First-principles data

- ErCr₄Al₈ (No. 139): r2SCAN occupation n_5d per Er atom 2.2, normalized first moment of the occupied Er 5d projected density of states about E_F -2.49 eV, occupation n_3d per Cr atom 5.1, normalized first moment of the occupied Cr 3d projected density of states about E_F -2.46 eV, occupation n_3p per Al atom 2.2, normalized first moment of the occupied Al 3p projected density of states about E_F -3.68 eV
- YMg₅Au₆ (No. 10): r2SCAN occupation n_4d per Y atom 2.5, normalized first moment of the occupied Y 4d projected density of states about E_F -2.95 eV, occupation n_5d per Au atom 9.8, normalized first moment of the occupied Au 5d projected density of states about E_F -5.04 eV
- Sm₂MgIrO₆ (No. 14): r2SCAN occupation n_5d per Sm atom 1.2, mean energy of the filled samarium 5d states measured from the valence band edge -4.32 eV, occupation n_5d per Ir atom 6.7, mean energy of the filled iridium 5d states measured from the valence band edge -3.51 eV, occupation n_2p per O atom 5.0, mean energy of the filled oxygen 2p states measured from the valence band edge -3.84 eV
- RhGa₅ (No. 140): r2SCAN occupation n_4d per Rh atom 8.3, normalized first moment of the occupied Rh 4d projected density of states about E_F -3.15 eV, occupation n_4s per Ga atom 1.1, normalized first moment of the occupied Ga 4s projected density of states about E_F -6.17 eV, occupation n_4p per Ga atom 1.9, normalized first moment of the occupied Ga 4p projected density of states about E_F -3.99 eV
- Zr₃Rh₂IrZn₃ (No. 189): r2SCAN occupation n_4d per Zr atom 3.1, normalized first moment of the occupied Zr 4d projected density of states about E_F -2.45 eV, occupation n_4d per Rh atom 8.4, normalized first moment of the occupied Rh 4d projected density of states about E_F -2.94 eV, occupation n_5d per Ir atom 8.4, normalized first moment of the occupied Ir 5d projected density of states about E_F -2.69 eV
- K₃BeZr₆Cl₁₅ (No. 15): r²SCAN+rVV10 occupation n_3p per K atom 6.0, mean energy of the filled potassium 3p states measured from the valence band edge -14.97 eV, occupation n_4d per Zr atom 2.7, mean energy of the filled zirconium 4d states measured from the valence band edge -2.62 eV, occupation n_3p per Cl atom 5.5, mean energy of the filled chlorine 3p states measured from the valence band edge -4.89 eV
- TlInAt₂ (No. 166): r²SCAN+rVV10 occupation n_6s per Tl atom 2.0, mean energy of the filled thallium 6s states measured from the valence band edge -5.09 eV, occupation n_6p per Tl atom 1.0, mean energy of the filled thallium 6p states measured from the valence band edge -3.47 eV, occupation n_5s per In atom 1.9, mean energy of the filled indium 5s states measured from the valence band edge -3.37 eV
- Cs2Ru(NO)(C2O4)Cl3 (P-1): r2SCAN occupation n_2p per O atom 4.5, mean energy of the filled oxygen 2p states measured from the valence band edge -4.51 eV, occupation n_2p per N atom 2.6, mean energy of the filled nitrogen 2p states measured from the valence band edge -7.95 eV, occupation n_3p per Cl atom 5.5, mean energy of the filled chlorine 3p states measured from the valence band edge -2.21 eV
- Pd7InP2 (I4/mmm): r2SCAN occupation n_3p per P atom 3.5, normalized first moment of the occupied P 3p projected density of states about E_F -5.43 eV
- CsTl₂GaF₆ (No. 166): r2SCAN occupation n_5p per Cs atom 5.9, mean energy of the filled cesium 5p states measured from the valence band edge -5.62 eV, occupation n_6s per Tl atom 1.8, mean energy of the filled thallium 6s states measured from the valence band edge -1.74 eV, occupation n_6p per Tl atom 0.4, mean energy of the filled thallium 6p states measured from the valence band edge -2.38 eV
- LaRhAl (No. 62): r2SCAN occupation n_3p per Al atom 1.9, normalized first moment of the occupied Al 3p projected density of states about E_F -2.61 eV
- Y₄CoIr (No. 15): r2SCAN occupation n_4d per Y atom 2.1, normalized first moment of the occupied Y 4d projected density of states about E_F -1.88 eV, occupation n_3d per Co atom 7.9, normalized first moment of the occupied Co 3d projected density of states about E_F -1.80 eV, occupation n_5d per Ir atom 8.1, normalized first moment of the occupied Ir 5d projected density of states about E_F -2.77 eV